Simulation summary

HfC [Fm-3m, no. 225], Re in solid solution, chemical-potential range limited by precipitation of the pure elements or by vacancies forming spontaneously, without other compounds as competing phases | PBEsol on r2SCAN geometries (remark: the same calculation in r2SCAN missed its lab check; this route is in doubt) | equilibrium activation energy of diffusion by Hf vacancies, from its most stable site (Hf-rich): 12.44 eV | equilibrium activation energy of diffusion by Hf vacancies, from its most stable site (C-rich): 11.23 eV